Computed values

Compound; Case; Functional; Remark; Result
clean (001)-oriented C54 TiSi₂ surface; "N atom (bonded to 2 C and Hf, and to Ti of the surface; one of 2 alike) of intact adsorbed Hf(NEtMe)4, surface coverage 0.64 nm⁻²"; RPBE ΔSCF on r2SCAN+rVV10 geometries; "its lab check passed, but had no case like this; the thin slab distorts; the surface is metastable, as it has a lower form"; core-level N 1s binding energy (from the Fermi level, calibrated to one measured line) 398.29 eV
hydroxylated (0001) surface of α-Al₂O₃ with a bridging OH density of 15.3 nm⁻²; "N atom (in C9H24N3Zr; bonded to 2 C and Zr; accepting an H bond from O; one of 3 alike) of the adsorbed product of the step O-H* + Zr(NEtMe)4 → O-Zr(NEtMe)3* + HNEtMe, surface coverage 0.73 nm⁻²"; HSE06 ΔSCF on r2SCAN+rVV10 geometries; "its lab check passed, but had no case like this; the product may have lower forms"; core-level N 1s binding energy (from the vacuum level of the adsorbate-free surface, calibrated to one measured line) 401.28 eV
OH/H-terminated Si(100)-(2×1) (one of each per dimer, all OH on the same side of the dimer row); "N atom (in C3HCoNO4; bonded to H, O and Co, and to Si of the surface) of reacted Co(CO)3(NO) (turned into C3HCoNO4 (with H from the slab, on Si)), surface coverage 0.85 nm⁻²"; r2SCAN ΔSCF on r2SCAN+rVV10 geometries; "its lab check passed, but had no case like this; the surface is metastable, as it has a lower form; other products may be lower; less sure, as electrons probably drifted into a level that the hole pulls down"; core-level N 1s binding energy (from the vacuum level of the adsorbate-free surface, calibrated to one measured line) 404.62 eV
amorphous InGaZnO₄ with 6.9 OH groups/nm²; "N atom (in C6H17HfN2O; bonded to 2 C and Hf, and to Ga of the surface) of the adsorbed product of the step O-Hf(NEtMe)3* + H2O → O-Hf(NEtMe)2(OH)* + HNEtMe (earlier: Hf(NEtMe)4 binds at O-H and loses NEtMe as HNEtMe), surface coverage 0.86 nm⁻²"; r2SCAN ΔSCF on r2SCAN+rVV10 geometries; "its lab check passed, but had no case like this; one small patch, and a learned potential made the glass; the surface is metastable, as it has a lower form; the product may have lower forms"; core-level N 1s binding energy (from the vacuum level of the adsorbate-free surface, calibrated to one measured line) 402.89 eV
germanium (100) surface in the 2×1 reconstruction with one hydrogen atom bonded to each dimer atom; "N atom (in C4H13N2Si; bonded to 2 C and Si; one of 2 alike) of the adsorbed product of the step Ge-H* + SiH(NMe2)3 → Ge-SiH(NMe2)2* + HNMe2, surface coverage 0.78 nm⁻²"; r2SCAN ΔSCF on r2SCAN+rVV10 geometries; "its lab check passed, but had no case like this; the product may have lower forms"; core-level N 1s binding energy (from the vacuum level of the adsorbate-free surface, calibrated to one measured line) 402.88 eV
adsorbate-free β-Si₃N₄(0001); "surface N atom (bonded to 2 Si, and to Si of the adsorbate; 0.2 Å below the adsorbate-free surface's top heavy atom; N-Si 1.76 Å, N-adsorbate Si 1.70 Å) beside reacted Si2H6 (split into SiH2 (on N and Si), H (on Si) and SiH3 (on N and Si)), surface coverage 0.67 nm⁻²"; r2SCAN ΔSCF on r2SCAN+rVV10 geometries; "its lab check passed, but had no case like this; the surface is metastable, as it has a lower form; other products may be lower"; "core-level N 1s binding energy (from the vacuum level of the adsorbate-free surface, calibrated to one measured line) 403.57 eV; core-level N 1s binding-energy shift (relative to the substrate's own line) 0.93 eV; initial-state part of the N 1s shift (relative to the substrate's own line) 0.90 eV; final-state (screening) part of the N 1s shift (relative to the substrate's own line) 0.03 eV"
OH-terminated m-HfO₂(1̄11) (terminal OH: 2.3 nm⁻², bridging OH: 2.3 nm⁻²); "N atom (in C4H12GaN2; bonded to 2 C and Ga, and to Hf of the surface; one of 2 alike) of the adsorbed product of the step O-H* + Ga(NMe2)3 → O-Ga(NMe2)2* + HNMe2, surface coverage 0.76 nm⁻²"; PBEsol ΔSCF on r2SCAN+rVV10 geometries; "its lab check passed, but had no case like this; the product may have lower forms"; core-level N 1s binding energy (from the vacuum level of the adsorbate-free surface, calibrated to one measured line) 403.72 eV
ruthenium (0001) bearing a complete H adlayer in the fcc positions; "N atom (in C8H23N2Si; bonded to H, 2 C and Si) of reacted SiH2(NEt2)2 (turned into C8H23N2Si (with H from the slab, on Ru)), surface coverage 0.63 nm⁻²"; PBEsol ΔSCF on r2SCAN+rVV10 geometries; "its lab check passed, but had no case like this; other products may be lower"; core-level N 1s binding energy (from the Fermi level, calibrated to one measured line) 400.87 eV
TiN(001)/m-HfO₂(010)/TiN(001) (+3.7 O/nm²); "added N atom (bonded to 1 Ti at 1.84 Å and 3 Hf at 2.18 to 2.63 Å; 2.1 Å into the monoclinic HfO2(010) from the electrode's outer plane) at N on O's site (2.1 Å into the monoclinic HfO2(010) from the electrode's outer plane) in a stack"; r2SCAN ΔSCF; "atoms' shifts narrowly missed their lab check; one small model of the interface"; "core-level N 1s binding energy (from the Fermi level, calibrated to one measured line) 395.86 eV; core-level N 1s binding-energy shift (relative to the mean line inside the electrode without the defect) -1.30 eV"
clean Pt(111); "N atom (in NH; bonded to H, and to 3 Pt of the surface) of the adsorbed product of the step NH2* → NH* + H* (earlier: NH2 is adsorbed alone), surface coverage 0.94 nm⁻²"; r2SCAN ΔSCF on r2SCAN+rVV10 geometries; "the program warned about the relaxation's electronic state; the product may have lower forms"; core-level N 1s binding energy (from the Fermi level, calibrated to one measured line) 398.04 eV
dehydrated a-SiO₂ (strained, exposed Si sites, 1.4 free OH nm⁻²); "N atom (in C2H8NSi; bonded to 2 C and Si) of reacted SiH3(NMe2) (split into C2H8NSi (on O) and H (on Si)), surface coverage 0.69 nm⁻²"; r2SCAN ΔSCF on r2SCAN+rVV10 geometries; "its lab check passed, but had no case like this; one small patch, and a learned potential made the glass; the surface is metastable, as it has a lower form; other products may be lower"; core-level N 1s binding energy (from the vacuum level of the adsorbate-free surface, calibrated to one measured line) 404.31 eV
TiN(111) slab capped by a complete layer of NH in place of the next N plane; "surface N atom (bonded to 2 H and 3 Ti; donating 2 H bonds to N; 0.2 Å above the adsorbate-free surface's top heavy atom) beside adsorbed atomic H, surface coverage 1.08 nm⁻²"; RPBE ΔSCF on r2SCAN+rVV10 geometries; "its lab check passed, but had no case like this; an idealized termination; the hole is probably overscreened in this small cell"; "core-level N 1s binding energy (from the Fermi level, calibrated to one measured line) 398.26 eV; core-level N 1s binding-energy shift (relative to the substrate's own line) 1.04 eV"
monoclinic ZrO2(010) between TiN(001) electrodes; "N atom (bonded to 5 Ti at 2.05 to 2.15 Å and 1 Al at 2.32 Å; bonded to the added Al; in the electrode's outer plane) at Al on Zr's site (2.4 Å into the monoclinic ZrO2(010) from the electrode's outer plane) in a stack"; r2SCAN ΔSCF; "atoms' shifts narrowly missed their lab check; one small model of the interface; the stack has a lower, rebuilt form; includes a wider rearrangement of the stack; the stack's own moments are left out"; "core-level N 1s binding energy (from the Fermi level, calibrated to one measured line) 396.82 eV; core-level N 1s binding-energy shift (relative to the mean line inside the electrode without the defect) -0.22 eV"
clean AlN(101̄0) surface; "surface N atom (bonded to 3 Al, and to B of the adsorbate; 0.1 Å below the adsorbate-free surface's top heavy atom) beside intact adsorbed BF3, surface coverage 1.08 nm⁻²"; HSE06 ΔSCF on r2SCAN+rVV10 geometries; "its lab check passed, but had no case like this; at best metastable, as a reacted form is lower; a bond of the surface opens"; "core-level N 1s binding energy (from the vacuum level of the adsorbate-free surface, calibrated to one measured line) 401.97 eV; core-level N 1s binding-energy shift (relative to the substrate's own line) 0.85 eV"
clean GaN(101̄0) surface; "surface N atom (bonded to 3 Ga, and to C of the adsorbate; 0.1 Å below the adsorbate-free surface's top heavy atom) beside intact adsorbed HCOOH, surface coverage 1.01 nm⁻²"; HSE06 ΔSCF on r2SCAN+rVV10 geometries; "its lab check passed, but had no case like this; at best metastable, as a reacted form is lower"; "core-level N 1s binding energy (from the vacuum level of the adsorbate-free surface, calibrated to one measured line) 402.02 eV; core-level N 1s binding-energy shift (relative to the substrate's own line) 0.23 eV"
bare (100) face of diamond, reconstructed 2×1 with symmetric dimers; "N atom (in C4H12NSi; bonded to 2 C and Si) of reacted SiMe3(NMe2) (split into C4H12NSi (on C) and CH3 (on C)), surface coverage 0.99 nm⁻²"; PBEsol ΔSCF on r2SCAN+rVV10 geometries; "its lab check passed, but had no case like this; other products may be lower"; core-level N 1s binding energy (from the vacuum level of the adsorbate-free surface, calibrated to one measured line) 404.25 eV